| compound | case | theory | remark | binding energy of occupied level 29 counted down from the HOMO, degenerate levels counted once [eV] | binding energy of occupied level 30 counted down from the HOMO, degenerate levels counted once [eV] | binding energy of occupied level 31 counted down from the HOMO, degenerate levels counted once [eV] | binding energy of occupied level 32 counted down from the HOMO, degenerate levels counted once [eV] | binding energy of occupied level 33 counted down from the HOMO, degenerate levels counted once [eV] | binding energy of occupied level 34 counted down from the HOMO, degenerate levels counted once [eV] |
|---|---|---|---|---|---|---|---|---|---|
| gaseous GeCl3(hfac) | name: trichloro(hexafluoroacetylacetonato)germane | G0W0@ωB97X-D3(BJ)//ωB97X-D3(BJ) | not checked against measurements | 25.7 | 26.0 | 26.2 | 27.0 | 33.5 | 38.7 |